With PBEsol, we obtain for Zn substituting for Ag (next to 5 Ag and 7 Au) in Au7Ag5 (C2/m) (1 in 15) a substitution energy E_sub of -0.22 eV.